DFT results

Crystal; Space group; Method; Calculated electronic band gap [eV]; experiment
Fe4BiAs; Imma; HSE06; 0.00; -
NbIrCoAl; F-43m; LDA; 0.00; -
AgNbO3; R-3c; DD-r²SCANH; 2.31; AgNbO3 (phase not stated): band gap = 2.9 eV
NaPbCl3; Pm; HISS; 4.81; -